DFT results

| formula | theory | barrier [eV] | reaction energy [eV] |
|---|---|---|---|
| expulsion of CO from (H3C)3Si–OCF | MP2 (Psi4) | 0.638 | -2.376 |
| expulsion of CF2 from HF2Si–CF3 | OrbMol (a learned potential, on PBE0 structures) | 1.131 | 0.398 |
| expulsion of CF2 from F(HO)(H3C)Si–CF3 | CCSD(T) at the basis limit | 1.344 | 0.458 |